Simulation summary

Calculations on the initial uptake of pentakis(dimethylamido)tantalum after the inhibitor (dimethylamino)trimethylsilane (100 Pa; a full layer wherever it stays) on bare W(110) surface versus a methylated amorphous SiO2 surface used to model SiOCH, with 2.8 Si-CH3 and 1.4 OH per nm² (under 10 Pa of precursor) with transition-state theory on optB88-vdW//r2SCAN+rVV10 (no better than guessing on published processes) (remark: r2SCAN+rVV10 missed its lab check on sticking probabilities; first steps on ideal surfaces, not a film's selectivity; one patch of a glass that a learned potential made; the slab may have a lower form; this approach missed its lab check on selectivity; uptake on W(110) is rough) yield a log10 of the uptake selectivity for W(110) over SiOCH (ratio of rates) at 150 °C of -29.7, a log10 of the uptake selectivity for W(110) over SiOCH (ratio of rates) at 250 °C of -24.9 and a log10 of the uptake selectivity for W(110) over SiOCH (ratio of rates) at 350 °C of -21.6.